Calculated properties

With r²SCAN, we obtain for Fe4AlSi3 (P4/mmm) (-2.4% biaxial strain in the (100) plane, other dimensions held) a density of states within about 0.2 eV of the Fermi level of 0.323 states/eV per atom, an energy relative to the unstrained cell of 25.84 meV/atom and a mean in-plane stress, positive in tension of -17.48 GPa.
With r²SCAN, we obtain for Ir₄Zn₅ (I4/mmm, no. 139) a density of states within about 0.2 eV of the Fermi level of 0.725 states/eV per atom.
With LDA, we obtain for Nb₃Ru (P4/mmm, no. 123) a density of states within about 0.2 eV of the Fermi level of 0.568 states/eV per atom and a mean Fermi velocity of 5.347 10⁵ m/s.
With r²SCAN, we obtain for HfTiZr4In4 (P4/m) (remark: doubtful) a density of states within about 0.2 eV of the Fermi level of 0.691 states/eV per atom and a largest spin moment on one atom of 1.471 μB.
Calculations on SnGePb₄ (Cm, no. 8) (at 2 GPa) with r²SCAN yield a density of states within about 0.2 eV of the Fermi level of 0.177 states/eV per atom.
Calculations on KHgBr₃ (Pm3̄m, no. 221) with vdW-DF3-opt2 yield a density of states within about 0.2 eV of the Fermi level of 0.178 states/eV per atom, a shear modulus (Hill average) of 8.10 GPa, a Young's modulus (Hill average) of 22.17 GPa, an elastic constant C11 of 46.08 GPa, an elastic constant C12 of 19.09 GPa and an elastic constant C44 of 5.68 GPa.
With r²SCAN, we obtain for Hf₃VCo₄ (P4/mmm, no. 123) (-2% biaxial strain in the (001) plane) a density of states within about 0.2 eV of the Fermi level of 0.435 states/eV per atom, a spin polarisation near the Fermi level of 65.66 % and a largest spin moment on one atom of 1.437 μB.
Calculations on SbBPAs (R3m) with PBEsol yield a density of states within about 0.2 eV of the Fermi level of 0.231 states/eV per atom and a mean Fermi velocity of 12.80 10⁵ m/s.
With r²SCAN, we obtain for Yb₂AgAuIn₄ (Amm2, no. 38) (+1.5% uniaxial strain along [010]) (remark: doubtful: the average over energy may be far from the value at the Fermi level itself, and can even change the other way) a density of states within about 0.2 eV of the Fermi level of 2.215 states/eV per atom.
With HSE06, we obtain for Mo₇Ni (P2/m, no. 10) a density of states within about 0.2 eV of the Fermi level of 0.600 states/eV per atom.
Calculations on Y2OsPt3Si4 (P-4m2) with r2SCAN+rVV10 yield a density of states within about 0.2 eV of the Fermi level of 0.286 states/eV per atom.
Calculations on TaBAsO (P4/nmm) (on the lattice of VBAsO) with r²SCAN yield a density of states within about 0.2 eV of the Fermi level of 0.632 states/eV per atom.
Calculations on TiAgSi2 (P4/nmm) with r²SCAN yield a density of states within about 0.2 eV of the Fermi level of 0.447 states/eV per atom, a shear modulus (Hill average) of 70.29 GPa, a Young's modulus (Hill average) of 178.2 GPa, an elastic constant C11 of 212.9 GPa, an elastic constant C12 of 135.6 GPa and an elastic constant C13 of 73.54 GPa.
Calculations on MgSc₂Ir (P4/mmm, no. 123) (-0.5% biaxial strain in the (110) plane) with PBEsol yield a density of states within about 0.2 eV of the Fermi level of 0.620 states/eV per atom, a mean Fermi velocity of 3.886 10⁵ m/s, an energy relative to the unstrained cell of 0.435 meV/atom and a mean in-plane stress, positive in tension of -0.552 GPa.
With r²SCAN, we obtain for Cd₄SnSe₅ (I4/mmm, no. 139) (+0.75% uniaxial strain along [110]) a density of states within about 0.2 eV of the Fermi level of 0.119 states/eV per atom, an energy relative to the unstrained cell of 0.244 meV/atom and a uniaxial stress, positive in tension of 0.627 GPa.
With vdW-DF2, we obtain for Ni3Pd3InSn (Pm) a density of states within about 0.2 eV of the Fermi level of 0.713 states/eV per atom.
With r2SCAN-L, we obtain for W₂N₃I₃ (Pm, no. 6) (remark: doubtful) a density of states within about 0.2 eV of the Fermi level of 0.459 states/eV per atom.
With r²SCAN, we obtain for TiCrP (P6̄2m, no. 189) (+2.4% biaxial strain in the (0001) plane) a density of states within about 0.2 eV of the Fermi level of 0.483 states/eV per atom, an energy relative to the unstrained cell of 18.92 meV/atom and a mean in-plane stress, positive in tension of 9.801 GPa.
Calculations on TiWCSi (R3m) (+2.4% biaxial strain in the (0001) plane, other dimensions held) with HSE06 yield a density of states within about 0.2 eV of the Fermi level of 0.495 states/eV per atom and a mean Fermi velocity of 4.530 10⁵ m/s.
Calculations on Pd6Cu2B (Fm-3m) (+1% biaxial strain in the (001) plane) with r2SCAN+rVV10 yield a density of states within about 0.2 eV of the Fermi level of 0.504 states/eV per atom.
Calculations on Zr₃S₃Se₂Te (P3m1, no. 156) (+0.8% biaxial strain in the (0001) plane) with GFN1-xTB (tight binding) yield a density of states within about 0.2 eV of the Fermi level of 0.550 states/eV per atom.
With r²SCAN, we obtain for Hg4Ag5 (I4/mmm) a density of states within about 0.2 eV of the Fermi level of 0.276 states/eV per atom.
Calculations on NbCu7 (Fm-3m) (on the lattice of CrCu7) with HSE06 yield a density of states within about 0.2 eV of the Fermi level of 0.796 states/eV per atom.
With BEEF-vdW, we obtain for IrAg₂CuAl₄ (P3m1, no. 156) (+0.5% biaxial strain in the (0001) plane) a density of states within about 0.2 eV of the Fermi level of 0.241 states/eV per atom, an energy relative to the unstrained cell of 0.562 meV/atom and a mean in-plane stress, positive in tension of 1.145 GPa.